Computed values

The (100) surface of Cs2OsCl5Br (I4mm) (14.6 Å film) was studied in HSE12s, where its electron affinity equals 4.87 eV.
tetragonal Ag1 Ca2 (I4/mcm, #140) was studied in SG4, where its density of states N(E) averaged over approximately E_F ± 0.4 eV equals 0.778 states/eV per atom.